DFT results

4H-SiC in P63mc, vacancy of Si next to interstitial O, 4H polytype, charge -1, spin 1/2, on the hexagonal site of Si, about Cs symmetry, nucleus: C with 4 Si at 1.88 to 1.90 Å, 2.87 Å from the atom with the most spin; PBEsol on HSE06 geometries; isotropic HFCC for ¹³C: 8.85 MHz; ¹³C anisotropic hyperfine parameter b (A∥ = a + 2b): 2.61 MHz; net spin within the atom's Voronoi cell: 0.026 electrons